First-principles data

| compound | case | functional | remark | reaction threshold energy from thermochemistry at 0 K [eV] |
|---|---|---|---|---|
| gas-phase dissociative ionization e⁻ + SiMe2(NMe2)2 → SiMe(NMe2)2 + CH3⁺ + 2 e⁻ | - | PBE0-D3(BJ)//ωB97X-D3(BJ) | not checked against measurements | 13.76 |
| gas-phase dissociative ionization e⁻ + SnF4(PMe3) → SnF4 + PMe3⁺ + 2 e⁻ | - | PBE0-D3(BJ)//ωB97X-D3(BJ) | not checked against measurements | 9.07 |
| ionizing electron–Ni(PF₃)₃ collision in the gas phase that yields the Ni(PF₃)₂ cation, a neutral PF₃ fragment and 2 free electrons | - | B2GP-PLYP-D3(BJ)//ωB97X-D3(BJ) | not checked against measurements; the double hybrid and the other functionals disagree | 10.44 |
| gas-phase dissociative electron attachment e⁻ + SiMeI → SiI⁻ + CH3 | - | B2GP-PLYP-D3(BJ)//ωB97X-D3(BJ) | not checked against measurements | 1.50 |
| the gas-phase dissociative electron attachment e⁻ + In(O2CH) → In + O2CH⁻ | - | r²SCAN-D4//ωB97X-D3(BJ) | not checked against measurements | 1.04 |
| the gas-phase dissociative electron attachment e⁻ + GaBr3(OMe2) → GaBr2(OMe2) + Br⁻ | - | r²SCAN-D4//ωB97X-D3(BJ) | not checked against measurements | 0.39 |
| the gas-phase dissociative electron attachment e⁻ + Rh(NH2)(OAc)2 → Rh(NH2)(OAc) + OAc⁻ | - | r²SCAN-D4//ωB97X-D3(BJ) | not checked against measurements | 0.39 |
| gas-phase dissociative electron attachment e⁻ + NiCl2(cod) → NiCl2⁻ + cod | cod: 1,5-cyclooctadiene | PBE0-D3(BJ)//ωB97X-D3(BJ) | not checked against measurements | -1.57 |